[DFT-LDA] spinel Y2CdS4 (Fd-3m, cubic): direction-averaged hole mass mh (harmonic mean) = 0.450 m_e